Simulation summary

[MS-PBEl] GeHfO3 in No. 221, at 12 GPa (remark: doubtful): orientationally averaged effective hole mass (harmonic average) = 1.539 m_e
[DFT (r2SCAN)] NiGeO3 in No. 155, R32 order with 88% unlike pairs (remark: not the ground state): computed VBM–CBM gap = 1.1 eV